Computed values

Chlorine interstitial migration in Al3Ru2 (#139) was studied in PBEsol on rescaled r2SCAN geometries (remark: not checked against measurements; reaching this path from the most stable site may cost more), where its Em (3D diffusion, without ZPE) equals 2.67 eV and its 3D diffusion barrier with r2SCAN zero-point correction equals 2.66 eV.

Within binary-encounter-Bethe (BEB) theory on Hartree-Fock orbitals with an ωB97M-V threshold, gaseous SiH2(OEt) (name: ethoxodihydridosilicon) (remark: not checked against measurements) is found to have a total ionization cross section at an incident electron energy of 8 eV of 0.0232 Å², a total ionization cross section at an incident electron energy of 10 eV of 0.341 Å², a total ionization cross section at an incident electron energy of 12 eV of 0.624 Å², a total ionization cross section at an incident electron energy of 15 eV of 1.45 Å², a total ionization cross section at an incident electron energy of 20 eV of 3.64 Å² and a total ionization cross section at an incident electron energy of 30 eV of 7.08 Å².

the gas-phase dissociative electron attachment e⁻ + Si(SiMe3)Cl3 → SiCl3⁻ + SiMe3 was studied in PBE0-D3(BJ)//ωB97X-D3(BJ) (remark: not checked against measurements), where its thermochemical threshold Eth(0 K) equals 0.68 eV.

Within r²SCAN, interstitial calcium in diamond cubic elemental silicon (#227) (minimum-energy configuration at every charge state) is found to have an isotropic elastic dipole in charge state +2 with the Fermi level at the VBM (positive for lattice expansion) of 14.9 eV.